When a vanadium substitutional on aluminum in corundum (Al2O3) (M_tot = 0 μ_B at q = +2, M_tot = 1 μ_B at q = +1) is calculated with HISS (remark: such values missed their lab check), the emission width at 0 K (electron capture at charge +2) is 0.82 eV. We ran r2SCAN on the Ru_i defect in 4H-SiC (P6_3mc) (M_tot = 0 μ_B at q = 0, M_tot = 1 μ_B at q = -1) (remark: one charge is never the lowest (negative U); such values missed their lab check) and found that its emission width at 0 K (hole capture at charge -1) is 0.26 eV.